DFT results

In substituting for Sn in MgAg2Sn (P4/mmm) (1 in 8) was studied in HSE06 (remark: doubtful), where its substitution energy equals -0.09 eV.